Simulation summary

Formula & Space group & System & Functional & Remark & Result \\
\hline
SnGeS2Se2 & P222 & - & r²SCAN+D3(BJ) & - & cell volume per atom 29.3 Å³ per atom \\
orthorhombic potassium niobium oxide & - & cesium-for-potassium substitution (Cs_K), 1 of 6 replaced & AM05 & doubtful: it includes the strain energy of another functional's geometry & substitutional energy 1.06 eV \\
BaRu₂AsP & I4mm, No. 107 & germanium-for-arsenic substitution (Ge_As), 1 of 5 replaced & MACE-MPA-0 (machine-learned potential) & - & substitutional energy 0.63 eV \\
Sc₂Pd₃Al & P3̄m1, No. 164 & - & rev-vdW-DF2 & - & density of electronic states g(E) within roughly 0.4 eV on either side of the Fermi level 0.579 states/eV per atom \\